Q: What does PBEsol give for a sheet of ZrSe2 (-1.2% uniaxial strain along the shortest lattice vector)?
A: The energy relative to the unstrained cell is 1.279 meV/atom and the uniaxial stress, positive in tension is -0.814 N/m.

Q: What does PET-MAD-S 1.6 (machine-learned potential) give for inverse perovskite InLa3N (biaxial ε∥ = +1.2%, (001) plane)?
A: The energy relative to the unstrained cell is 2.756 meV/atom and the mean in-plane stress, positive in tension is 1.388 GPa.